Calculated properties

AlBaH5 (No. 33), gap: G0W0, wavelength: 589, thickness: 500; r2SCAN with independent particles and G0W0's gap; variation of the optical absorption onset with polarisation: 0.32 eV; abs. coeff. (589 nm): 0.00 per μm; ion-clamped dielectric constant within the independent-particle approximation (IPA): 3.75; νd: 28.9
BiPbCsF6 (No. 2), gap: HSE06, wavelength: 589, thickness: 500; r2SCAN with independent particles and HSE06's gap; variation of the optical absorption onset with polarisation: 0.16 eV; abs. coeff. (589 nm): 0.00 per μm; ion-clamped dielectric constant within the independent-particle approximation (IPA): 2.83; νd: 40.9
SrNaP (No. 189), gap: HSE06, wavelength: 589, thickness: 500; r2SCAN with independent particles and HSE06's gap; variation of the optical absorption onset with polarisation: 0.42 eV; abs. coeff. (589 nm): 1.65 per μm; maximum theoretical power conversion efficiency (PCE) of a solar absorber layer 500 nm thick: 20.8 %; ion-clamped dielectric constant within the independent-particle approximation (IPA): 6.80
Li2FeO3 (Fdd2), gap: HSE06, wavelength: 589, thickness: 500; r2SCAN+U with independent particles and HSE06's gap; variation of the optical absorption onset with polarisation: 0.08 eV; abs. coeff. (589 nm): 2.40 per μm; maximum theoretical power conversion efficiency (PCE) of a solar absorber layer 500 nm thick: 20.1 %; ion-clamped dielectric constant within the independent-particle approximation (IPA): 6.17
NaGeCl3 (No. 148), gap: G0W0, wavelength: 589, thickness: 500; r2SCAN+rVV10 with independent particles and G0W0's gap; variation of the optical absorption onset with polarisation: 0.35 eV; abs. coeff. (589 nm): 0.00 per μm; ion-clamped dielectric constant within the independent-particle approximation (IPA): 3.10; νd: 36.3
Fe4K13O17 (No. 2), gap: HSE06, wavelength: 589, thickness: 500; r2SCAN+U with independent particles and HSE06's gap; variation of the optical absorption onset with polarisation: 0.05 eV; abs. coeff. (589 nm): 4.12 per μm; maximum theoretical power conversion efficiency (PCE) of a solar absorber layer 500 nm thick: 20.9 %; ion-clamped dielectric constant within the independent-particle approximation (IPA): 3.32
Na2Li3B5O10 (P21/c), gap: HSE06, wavelength: 589, thickness: 500; r2SCAN with independent particles and HSE06's gap; variation of the optical absorption onset with polarisation: 0.62 eV; abs. coeff. (589 nm): 0.00 per μm; ion-clamped dielectric constant within the independent-particle approximation (IPA): 2.44; νd: 73.4
In2Li2GeSe6 (No. 9), gap: G0W0, wavelength: 589, thickness: 500; r2SCAN+rVV10 with independent particles and G0W0's gap; variation of the optical absorption onset with polarisation: 0.13 eV; abs. coeff. (589 nm): 0.00 per μm; maximum theoretical power conversion efficiency (PCE) of a solar absorber layer 500 nm thick: 2.8 %; ion-clamped dielectric constant within the independent-particle approximation (IPA): 5.59
ordered Cs0.625Na0.375Br (No. 47), gap: G0W0, wavelength: 589, thickness: 500; r2SCAN+rVV10 with independent particles and G0W0's gap; variation of the optical absorption onset with polarisation: 0.25 eV; abs. coeff. (589 nm): 0.00 per μm; ion-clamped dielectric constant within the independent-particle approximation (IPA): 2.53; νd: 54.5
ZnRbP (No. 194), gap: HSE06, wavelength: 589, thickness: 500; r2SCAN with independent particles and HSE06's gap; variation of the optical absorption onset with polarisation: 1.40 eV; abs. coeff. (589 nm): 3.86 per μm; maximum theoretical power conversion efficiency (PCE) of a solar absorber layer 500 nm thick: 29.9 %; ion-clamped dielectric constant within the independent-particle approximation (IPA): 6.86
In2CaS4 (No. 164), gap: HSE06, wavelength: 589, thickness: 500; r2SCAN+rVV10 with independent particles and HSE06's gap; variation of the optical absorption onset with polarisation: 0.25 eV; abs. coeff. (589 nm): 0.65 per μm; maximum theoretical power conversion efficiency (PCE) of a solar absorber layer 500 nm thick: 17.7 %; ion-clamped dielectric constant within the independent-particle approximation (IPA): 5.23
vacancy-ordered double perovskite Rb2SnCl6 (Fm-3m), gap: HSE06, wavelength: 589, thickness: 500; r2SCAN with independent particles and HSE06's gap; variation of the optical absorption onset with polarisation: 0.00 eV; abs. coeff. (589 nm): 0.00 per μm; ion-clamped dielectric constant within the independent-particle approximation (IPA): 2.92; νd: 36.1
Ba2PBr (No. 166), gap: G0W0, wavelength: 450, thickness: 500; r2SCAN+rVV10 with independent particles and G0W0's gap; variation of the optical absorption onset with polarisation: 0.08 eV; abs. coeff. (450 nm): 8.87 per μm; maximum theoretical power conversion efficiency (PCE) of a solar absorber layer 500 nm thick: 15.8 %; ion-clamped dielectric constant within the independent-particle approximation (IPA): 5.00
orthorhombic PbCsBr3 (No. 62), gap: HSE06, wavelength: 589, thickness: 500; r2SCAN+rVV10 with independent particles and HSE06's gap; variation of the optical absorption onset with polarisation: 0.17 eV; abs. coeff. (589 nm): 0.00 per μm; ion-clamped dielectric constant within the independent-particle approximation (IPA): 3.91; νd: 17.5
GdOF (No. 87), gap: HSE06, wavelength: 589, thickness: 500; r2SCAN with independent particles and HSE06's gap; variation of the optical absorption onset with polarisation: 0.03 eV; abs. coeff. (589 nm): 0.00 per μm; ion-clamped dielectric constant within the independent-particle approximation (IPA): 2.60; νd: 47.5
LiKP2O6 (No. 5), gap: HSE06, wavelength: 589, thickness: 500; r2SCAN with independent particles and HSE06's gap; variation of the optical absorption onset with polarisation: 0.81 eV; abs. coeff. (589 nm): 0.00 per μm; ion-clamped dielectric constant within the independent-particle approximation (IPA): 2.33; νd: 83.2
MoSi2P4 (No. 194), gap: G0W0, wavelength: 808, thickness: 500; r2SCAN with independent particles and G0W0's gap; variation of the optical absorption onset with polarisation: 0.72 eV; abs. coeff. (808 nm): 8.39 per μm; maximum theoretical power conversion efficiency (PCE) of a solar absorber layer 500 nm thick: 32.6 %; ion-clamped dielectric constant within the independent-particle approximation (IPA): 12.26
BiAl4Se5 (Pmm2), gap: HSE06, wavelength: 589, thickness: 500; r2SCAN+rVV10 with independent particles and HSE06's gap; variation of the optical absorption onset with polarisation: 0.35 eV; abs. coeff. (589 nm): 0.00 per μm; maximum theoretical power conversion efficiency (PCE) of a solar absorber layer 500 nm thick: 11.5 %; ion-clamped dielectric constant within the independent-particle approximation (IPA): 6.78
ZrAg7F15 (No. 8), gap: HSE06, wavelength: 808, thickness: 500; r2SCAN with independent particles and HSE06's gap; variation of the optical absorption onset with polarisation: 0.04 eV; abs. coeff. (808 nm): 38.70 per μm; maximum theoretical power conversion efficiency (PCE) of a solar absorber layer 500 nm thick: 30.4 %; ion-clamped dielectric constant within the independent-particle approximation (IPA): 6.44
AlCs3O3 (No. 14), gap: G0W0, wavelength: 589, thickness: 500; r2SCAN with independent particles and G0W0's gap; variation of the optical absorption onset with polarisation: 0.34 eV; abs. coeff. (589 nm): 0.00 per μm; ion-clamped dielectric constant within the independent-particle approximation (IPA): 2.95; νd: 43.7